First-principles data

interstitial H at an asymmetric Σ75 (3 $\bar{4}$ 0)/(2 $\bar{1}$1 10) GB in fcc Cu, 52.2°, MLIP stability rank 107/151 (rank 1 most stable), solute coverage 1.04 atoms/nm² / DFT-r2SCAN (remark: not checked against measurements; may depend on the cell's size) / segregation energy from its most stable site in bulk Cu (negative if bound): 0.01 eV